Crystal & Space group & Theory & m$_{e}$*[100] [m₀] & Electron effective mass along b [m₀] & Electron effective mass along the c axis [m₀] \\
\hline
Cs$_{2}$CuNbSe$_{4}$ & Fddd & r2SCAN+rVV10 & 1.2 & 3.6 & 5.5 \\